Calculated properties

Formula	Symmetry	Case	Method	Result
ZrNbSi2As2	P4mm	-	WC	cell volume per atom 16.8 Å³/atom
NiAs-type BaO	-	uniaxial strain ε = +1.2% along [1-100]	PBEsol+D3(BJ)+SOC	min. optical phonon freq. at Γ (imag. as negative) 85.98 1/cm
orthorhombic Ag2CaS4Si	#23	-	PET-MAD-S 1.6+D3(BJ) (machine-learned potential)	ΔHf -1.04 eV/atom
BaPdBi2O6	R3	-	r2SCAN+D3(BJ)-ATM	electron effective mass 1.91 m_e